Computed values

Q: What does vdW-DF3-opt1 give for cubic SrHfIrAl in F-43m?
A: The frequency of the lowest Γ-point optical mode (negative values denote imaginary frequencies) is 108.4 1/cm.

Q: What does r2SCAN give for CsInBr3 in Imm2 (-4.5% biaxial strain in the (001) plane, other dimensions held)?
A: The frequency of the lowest Γ-point optical mode (negative values denote imaginary frequencies) is 19.91 1/cm, the one-third of the trace of the high-frequency dielectric tensor is 3.018 and the direction-averaged n(0) is 1.737.